Task: estimate the PBEsol (partly with r2SCAN force constants) + T-matrix and Boltzmann transport result for a Sc_Si center in zinc-blende SiC (-1 charge state, 1 × 10²⁰ defects per cm³, excluding phonon scattering by free carriers) (remark: the same calculation in r2SCAN missed its lab check on dopants that give free carriers; the defect's scattering is probably a little low; may not be converged in the phonon mesh; from a small supercell, whose images affect the defect strongly).
Answer: lattice thermal conductivity κL at 300 K for a boundary mean free path of 20 nm 30.1 W/m·K, lattice thermal conductivity κL at 300 K for a boundary mean free path of 100 nm 67.0 W/m·K and lattice thermal conductivity κL at 300 K for a boundary mean free path of 1000 nm 118 W/m·K

Q: What does PBEsol (partly with r2SCAN force constants) + T-matrix and Boltzmann transport give for F on C's site in C (Fd-3m) (charge -1, 2 unpaired electrons, no free-carrier scattering) (remark: the same calculation in r2SCAN missed its lab check on dopants that give free carriers; leaves out scattering by the defect's spin or reorientation; from a small supercell, whose images affect the defect strongly)?
A: The lattice thermal conductivity at 300 K for a defect concentration of 1 × 10¹⁷ cm⁻³ is 2300 W/m·K, the phonon heat conductivity for 1 × 10¹⁸ defects per cubic centimetre at 300 K is 2170 W/m·K, the κph (T = 300 K, n_def = 1 × 10¹⁹ cm⁻³) is 1550 W/m·K, the 300 K lattice thermal conductivity at a defect density of 1E20 cm-3 is 624 W/m·K and the lattice thermal conductivity at 300 K for a defect concentration of 1 × 10²¹ cm⁻³ is 218 W/m·K.